DFT results

When AcRh3B2 (space group P6/mmm) is calculated with r2SCAN, the magnetization M is 0.00 Bohr magnetons per atom.
We ran r2SCAN on BaGe(BO3)2 (space group R-3) and found that its calculated E_gap is 4.97 eV.